alpha-B (R-3m), (0001) surface, 4.2 Å film by LDA (remark: doubtful: it includes the strain energy of another functional's geometry) -> surface energy 4.11 J/m²
AgCu2Sn, (100) film, about 9 Å thick (on the ordered crystal's own axes), with In for the outermost Sn by r2SCAN -> work function 4.61 eV
ordered Hf0.5Zr0.5(11-20) surface (P-6m2), 4.8 Å film by PBEsol -> mean distance to the nearest neighbour 2.944 Å, distance between the film's outermost nuclei 3.014 Å, shortest distance between two atoms 2.911 Å
chalcopyrite BeSiN2, neutral antisite Be on the Si sublattice (BeSi), 32-atom cell, from the pure elements by PET-MAD-S 1.6 (machine-learned potential) -> formation energy 4.68 eV
ordered W0.5Mo0.5STe (Cm) by PBE0@PBE -> calculated band gap 1.60 eV
Li2NbBiO6(11-20) surface (R-3), 7.8 Å film by HSE03 -> calculated band gap 2.20 eV
Pb2SeTe (P-1), Sb substituting for Se, 1 in 8 by r2SCAN (remark: doubtful: the cells may differ in a second way, such as a distortion that only some of them made, so their differences needn't come from the stated change) -> substitution energy 1.81 eV
ordered Sn0.125Ge0.75Si0.125 (P3m1) by TPSS -> density of states within about 0.4 eV of the Fermi level 0.072 states/eV per atom